Computed values

- aqueous [Si(C3H4O3)(OH)3]⁻, trigonal bipyramidal, singlet, ligand bound by 1 alcohol O and 1 carboxyl O; ligand, in any protonation state: L-lactate: ωB97M-V/SMD//B3LYP-D4 with no outer waters Wiberg bond order from Si to the ligand's alcohol O 0.67, Si–O(carboxyl) Wiberg bond index 0.37, minimum silicon–hydroxide Wiberg bond index 0.62, highest Wiberg bond index (WBI) between Si and a hydroxide ligand 0.70